{"formula": "ordered Hf0.5Zr0.5O2", "sg": "P21, #4", "case": "zirconium-site indium (In_Zr), an ordered alloy", "xc": "DD-RSH-CAM", "remark": "this method missed its lab check", "maximum stable charge state, q_max [e]": 1, "minimum stable charge q_min [e]": -1}
{"formula": "polar orthorhombic zirconium oxide", "case": "zirconium-site silver (Ag_Zr)", "xc": "HSE06", "maximum stable charge state, q_max [e]": 1, "minimum stable charge q_min [e]": -3}